Simulation summary

* the gas-phase protolysis MoO2Br2 + CH3CH(CH3)OH → MoO2(CH3CH(CH3)O)Br + HBr: transition-state theory with Eckart tunneling on r2SCAN-D4//ωB97X-D3(BJ) (remark: the same calculation in ωB97M-V missed its lab check on rates) common logarithm of the high-pressure limiting rate coefficient in cm³ molecule⁻¹ s⁻¹ at 100 °C -17.3, common logarithm of the high-pressure limiting rate coefficient in cm³ molecule⁻¹ s⁻¹ at 200 °C -16.9, common logarithm of the high-pressure limiting rate coefficient in cm³ molecule⁻¹ s⁻¹ at 300 °C -16.7, common logarithm of the high-pressure limiting rate coefficient in cm³ molecule⁻¹ s⁻¹ at 400 °C -16.5
* bimolecular gas-phase exchange NbBr5 + Si2H6 → NbHBr4 + SiH3SiH2Br: transition-state theory with Eckart tunneling on r2SCAN-D4//ωB97X-D3(BJ) (remark: not checked against measurements) common logarithm of the high-pressure limiting rate coefficient in cm³ molecule⁻¹ s⁻¹ at 100 °C -24.3, common logarithm of the high-pressure limiting rate coefficient in cm³ molecule⁻¹ s⁻¹ at 200 °C -22.3, common logarithm of the high-pressure limiting rate coefficient in cm³ molecule⁻¹ s⁻¹ at 300 °C -21.0, common logarithm of the high-pressure limiting rate coefficient in cm³ molecule⁻¹ s⁻¹ at 400 °C -20.0
* gas-phase conversion of In(CH3)3 to In(HCOO)(CH3)2 via protonolysis by HCOOH with release of CH4: transition-state theory with Eckart tunneling on ωB97M-V//ωB97X-D3(BJ) (remark: this method missed its lab check on rates; overstated, as the saddle lies below the reactants) common logarithm of the high-pressure limiting rate coefficient in cm³ molecule⁻¹ s⁻¹ at 100 °C -11.8, common logarithm of the high-pressure limiting rate coefficient in cm³ molecule⁻¹ s⁻¹ at 200 °C -12.4, common logarithm of the high-pressure limiting rate coefficient in cm³ molecule⁻¹ s⁻¹ at 300 °C -12.8, common logarithm of the high-pressure limiting rate coefficient in cm³ molecule⁻¹ s⁻¹ at 400 °C -13.0
* gas-phase reaction HF + Si(OH)(OSiH3)3 → H2O + SiF(OSiH3)3, second reactant: a molecular model of a lone silanol; surface modeled: silica: transition-state theory with Eckart tunneling on r2SCAN-D4//ωB97X-D3(BJ) (remark: not checked against measurements) common logarithm of the high-pressure limiting rate coefficient in cm³ molecule⁻¹ s⁻¹ at 100 °C -22.9, common logarithm of the high-pressure limiting rate coefficient in cm³ molecule⁻¹ s⁻¹ at 200 °C -21.1, common logarithm of the high-pressure limiting rate coefficient in cm³ molecule⁻¹ s⁻¹ at 300 °C -19.9, common logarithm of the high-pressure limiting rate coefficient in cm³ molecule⁻¹ s⁻¹ at 400 °C -19.0
* the gas-phase reaction MoO2Br2 + SiH(OSiH3)3 → MoO2(Si(OSiH3)3)Br + HBr, second reactant: a molecular model of a hydride; surface modeled: silica: transition-state theory with Eckart tunneling on PW6B95-D3(BJ)//ωB97X-D3(BJ) (remark: not checked against measurements; another of the model's groups binds in the highest saddle, which may lie too low) common logarithm of the high-pressure limiting rate coefficient in cm³ molecule⁻¹ s⁻¹ at 100 °C -36.9, common logarithm of the high-pressure limiting rate coefficient in cm³ molecule⁻¹ s⁻¹ at 200 °C -32.5, common logarithm of the high-pressure limiting rate coefficient in cm³ molecule⁻¹ s⁻¹ at 300 °C -29.6, common logarithm of the high-pressure limiting rate coefficient in cm³ molecule⁻¹ s⁻¹ at 400 °C -27.5
* gas-phase conversion of Rh(CH2CHCH2)3 to Rh(CH2CHCH2)2I via protonolysis by HI with release of CH3CHCH2: transition-state theory with Eckart tunneling on ωB97M-V//ωB97X-D3(BJ) (remark: this method missed its lab check on rates) common logarithm of the high-pressure limiting rate coefficient in cm³ molecule⁻¹ s⁻¹ at 100 °C -18.3, common logarithm of the high-pressure limiting rate coefficient in cm³ molecule⁻¹ s⁻¹ at 200 °C -17.4, common logarithm of the high-pressure limiting rate coefficient in cm³ molecule⁻¹ s⁻¹ at 300 °C -16.8, common logarithm of the high-pressure limiting rate coefficient in cm³ molecule⁻¹ s⁻¹ at 400 °C -16.4
* gas-phase reaction Si(CH3)2(N(CH3)2)2 + Si(CH3)(OSiH3)3 → Si(CH3)3(N(CH3)2) + Si(OSiH3)3(N(CH3)2), second reactant: a molecular model of a methyl; surface modeled: a low-k organosilicate: transition-state theory with Eckart tunneling on PBE0-D3(BJ)//ωB97X-D3(BJ) (remark: not checked against measurements) common logarithm of the high-pressure limiting rate coefficient in cm³ molecule⁻¹ s⁻¹ at 100 °C -51.7, common logarithm of the high-pressure limiting rate coefficient in cm³ molecule⁻¹ s⁻¹ at 200 °C -44.7, common logarithm of the high-pressure limiting rate coefficient in cm³ molecule⁻¹ s⁻¹ at 300 °C -40.1, common logarithm of the high-pressure limiting rate coefficient in cm³ molecule⁻¹ s⁻¹ at 400 °C -36.8
* the gas-phase oxidative addition RhCl(CO)2 + CH4 → RhH(CH3)Cl(CO)2: transition-state theory with Eckart tunneling on r2SCAN-D4//ωB97X-D3(BJ) (remark: the same calculation in ωB97M-V missed its lab check on rates; may be far slower at low pressure) common logarithm of the high-pressure limiting rate coefficient in cm³ molecule⁻¹ s⁻¹ at 100 °C -20.9, common logarithm of the high-pressure limiting rate coefficient in cm³ molecule⁻¹ s⁻¹ at 200 °C -19.2, common logarithm of the high-pressure limiting rate coefficient in cm³ molecule⁻¹ s⁻¹ at 300 °C -18.0, common logarithm of the high-pressure limiting rate coefficient in cm³ molecule⁻¹ s⁻¹ at 400 °C -17.2